Crystal  Space group  Method  Inverse range of the screening [Å⁻¹]
CuY2CsS4  #63  a fit to the RPA's screening (on r2SCAN's bands)  1.27
petzite AuAg3Te2  -  a fit to the RPA's screening (on r2SCAN's bands)  1.29